Computed values

With rev-vdW-DF2, we obtain for Ru(C₂H₅) on Ru(101̄5) a shortest adsorbate-surface Ru-Ru bond length of 2.47 angstrom, a shortest C-Ru distance (adsorbate C, surface Ru) of 2.37 angstrom, a length of the longest Ru-C bond within the adsorbed species of 2.43 angstrom, a length of the longest C-H bond within the adsorbed species of 1.16 angstrom, a C–C bond length in the adsorbate of 1.53 angstrom and a Ru–H bond length in the adsorbate of 1.99 angstrom.